Task: estimate the DFT-r2SCAN result for triclinic AlBr₂Cl₄Ti [P-1] (remark: doubtful: the cells may differ in a second way, such as a distortion that only some of them made, so their differences needn't come from the stated change).
Answer: mixing energy relative to TiAlBr₆ and TiAlCl₆ in the R-3 structure -7.248 meV/atom